{"formula": "ZnGeN2", "sg": "P3m1", "xc": "vdW-DF-cx", "energy relative to the Pna21 phase [meV per atom]": 189.0}
{"formula": "KLiNb2O6", "sg": "R3m", "case": "R3m order with 70% unlike pairs", "xc": "RPBE", "direction-averaged hole mass mh (harmonic mean) [m0]": 2.235}
{"formula": "VRuO₃", "sg": "R3c, No. 161", "xc": "r2SCAN", "maximum local spin moment [Bohr magnetons]": 1.421}
{"formula": "TbNi₉Si₂", "sg": "I4₁/amd, No. 141", "xc": "PBE", "cell parameter a [Å]": 9.754, "lattice constant c [Å]": 6.153}
{"formula": "indium monobismuthide", "sg": "P6₃/mmc, No. 194", "xc": "PBE", "remark": "doubtful: it includes the strain energy of another functional's geometry", "energy relative to the P4/nmm phase [meV per atom]": 83.96}
{"formula": "Mo₃Ni₂Al₄", "sg": "C222, No. 21", "xc": "PBEsol", "mean density of states in a window of roughly ±0.2 eV centred on EF [states/eV per atom]": 0.816}
{"formula": "ordered Mg₀.₅Zn₀.₅Se", "sg": "P6₃mc, No. 186", "xc": "PET-MAD-S 1.6 (machine-learned potential)", "Hill shear modulus [GPa]": 22.27, "VRH-averaged elastic modulus E [GPa]": 58.58, "elastic stiffness coefficient c11 [GPa]": 84.75, "elastic stiffness coefficient c12 [GPa]": 39.53, "elastic stiffness coefficient c13 [GPa]": 32.22, "elastic stiffness coefficient c33 [GPa]": 98.62}
{"formula": "AgAl", "sg": "Pmmn, No. 59", "case": "+2.4% biaxial (010) strain at constant perpendicular cell length", "xc": "r2SCAN", "electronic DOS g(EF) [states/eV per atom]": 0.240}
{"formula": "Co₂ZrSi₂", "sg": "I4/mmm, No. 139", "xc": "LDA", "lowest optical phonon frequency at Γ (imaginary shown as negative) [cm-1]": 177.0}
{"formula": "ordered Ba₀.₅Ca₀.₅TaO₃", "sg": "P4/mmm, No. 123", "case": "under 10 GPa", "xc": "HSEsol", "calculated band gap Eg [eV]": 0.0}
{"formula": "Sr2Mn2CuO5", "sg": "C2/m", "xc": "PBE+U", "magnetic moment [μ_B/atom]": 0.0}
{"formula": "Sb₂SSeI₂", "case": "two-dimensional structure, +3% in-plane biaxial strain", "xc": "r2SCAN+D3(BJ)", "remark": "doubtful", "direction-averaged hole mass mh (harmonic mean) [m0]": 3.364}